PBEsol+DMFT run on As2BaCo6 (space group P4/mmm, no. 123), under biaxial strain of +2.4% in the (001) plane, other dimensions fixed finished: largest long-lived d-shell local moment in the paramagnetic state = 1.206 μ_B, max. instantaneous d moment = 1.703 μ_B, quasiparticle mass enhancement = 2.717
PBEsol+DMFT run on MoSe2 (space group P2_1/m, no. 11), (001) biaxial strain, ε = -1.2% finished: largest long-lived d-shell local moment in the paramagnetic state = 0.000 μ_B, max. instantaneous d moment = 1.732 μ_B, quasiparticle mass enhancement = 1.060
PBEsol+DMFT run on CoNiTi (space group I4mm, no. 107), under 7.5 GPa finished: largest long-lived d-shell local moment in the paramagnetic state = 0.497 μ_B, max. instantaneous d moment = 1.613 μ_B, quasiparticle mass enhancement = 1.831
PBEsol+DMFT run on N4Ti3V2 (space group C2/m, no. 12), under 4 GPa finished: largest long-lived d-shell local moment in the paramagnetic state = 0.115 μ_B, max. instantaneous d moment = 1.799 μ_B, quasiparticle mass enhancement = 1.230
PBEsol+DMFT run on Co2Cu5Ni5 (space group C2/m, no. 12) finished: largest long-lived d-shell local moment in the paramagnetic state = 1.296 μ_B, max. instantaneous d moment = 1.736 μ_B, quasiparticle mass enhancement = 2.977
PBEsol+DMFT run on V3Cr3Ge2 (space group R32) finished: largest long-lived d-shell local moment in the paramagnetic state = 0.152 μ_B, max. instantaneous d moment = 1.972 μ_B, quasiparticle mass enhancement = 1.266
PBEsol+DMFT run on TiCo4Al3 (space group I4/mmm), at 12 GPa finished: largest long-lived d-shell local moment in the paramagnetic state = 0.214 μ_B, max. instantaneous d moment = 1.581 μ_B, quasiparticle mass enhancement = 1.434
PBEsol+DMFT run on Ca2MnO3 (space group Immm, no. 71), ε_[010] = +3.6%, uniaxial finished: largest long-lived d-shell local moment in the paramagnetic state = 4.864 μ_B, max. instantaneous d moment = 4.877 μ_B
PBEsol+DMFT run on CuFeIrZn (space group F-43m, no. 216) finished: largest long-lived d-shell local moment in the paramagnetic state = 2.515 μ_B, max. instantaneous d moment = 2.722 μ_B
PBEsol+DMFT run on C3Nb2W2 (space group C2/m, no. 12) finished: largest long-lived d-shell local moment in the paramagnetic state = 0.030 μ_B, max. instantaneous d moment = 1.677 μ_B, quasiparticle mass enhancement = 1.036
PBEsol+DMFT run on NiPt3 (space group P4/nmm, no. 129) finished: largest long-lived d-shell local moment in the paramagnetic state = 0.358 μ_B, max. instantaneous d moment = 1.042 μ_B, quasiparticle mass enhancement = 1.370
PBEsol+DMFT run on CdFe2O4 (space group Imma, no. 74) finished: largest long-lived d-shell local moment in the paramagnetic state = 4.743 μ_B, max. instantaneous d moment = 4.766 μ_B
PBEsol+DMFT run on FeO6Pb2Ta (space group Pmm2, no. 25), ε_[001] = +2%, uniaxial (remark: not the ground state) finished: largest long-lived d-shell local moment in the paramagnetic state = 4.678 μ_B, max. instantaneous d moment = 4.707 μ_B
PBEsol+DMFT run on Ni12In2AlGa (space group I4/mmm) finished: largest long-lived d-shell local moment in the paramagnetic state = 0.202 μ_B, max. instantaneous d moment = 1.017 μ_B, quasiparticle mass enhancement = 1.774
PBEsol+DMFT run on GaNiRhZn (space group F-43m, no. 216), (110) biaxial strain, ε = +2.4% finished: largest long-lived d-shell local moment in the paramagnetic state = 0.076 μ_B, max. instantaneous d moment = 1.105 μ_B, quasiparticle mass enhancement = 1.222
PBEsol+DMFT run on Mn3Ni5 (space group Cmmm, no. 65) finished: largest long-lived d-shell local moment in the paramagnetic state = 3.425 μ_B, max. instantaneous d moment = 3.605 μ_B
PBEsol+DMFT run on Cu3MnZn4 (space group P4/mmm, no. 123), (100) biaxial strain, ε = -0.75% finished: largest long-lived d-shell local moment in the paramagnetic state = 2.620 μ_B, max. instantaneous d moment = 2.980 μ_B
PBEsol+DMFT run on CMn2 (space group Pnnm, no. 58), ε_[010] = -0.8%, uniaxial finished: largest long-lived d-shell local moment in the paramagnetic state = 0.954 μ_B, max. instantaneous d moment = 2.174 μ_B, quasiparticle mass enhancement = 2.172
PBEsol+DMFT run on NiGaGe2O6 (space group R3), on the lattice of NiGaPb2O6 finished: largest long-lived d-shell local moment in the paramagnetic state = 1.935 μ_B, max. instantaneous d moment = 1.956 μ_B
PBEsol+DMFT run on MnO8Sb2Sn (space group Cmmm, no. 65) (remark: not the ground state) finished: largest long-lived d-shell local moment in the paramagnetic state = 4.806 μ_B, max. instantaneous d moment = 4.826 μ_B
PBEsol+DMFT run on Fe3PdPt2 (space group P3m1, no. 156) finished: largest long-lived d-shell local moment in the paramagnetic state = 2.752 μ_B, max. instantaneous d moment = 2.913 μ_B
PBEsol+DMFT run on NbPtTaTe6 (space group Cm, no. 8) finished: largest long-lived d-shell local moment in the paramagnetic state = 0.039 μ_B, max. instantaneous d moment = 1.740 μ_B, quasiparticle mass enhancement = 1.033
PBEsol+DMFT run on Co5Ge3 (space group Cmmm, no. 65), (010) biaxial strain, ε = +2.4% finished: largest long-lived d-shell local moment in the paramagnetic state = 0.455 μ_B, max. instantaneous d moment = 1.454 μ_B, quasiparticle mass enhancement = 1.668
PBEsol+DMFT run on Fe5Si (space group P-3m1, no. 164), (0001) biaxial strain, ε = +0.5% finished: largest long-lived d-shell local moment in the paramagnetic state = 2.223 μ_B, max. instantaneous d moment = 2.541 μ_B